Calculated properties

- BiInRh (110) surface (F-43m, no. 216), 20.5 Å thick film: r²SCAN+SOC E_surf 0.75 J m⁻²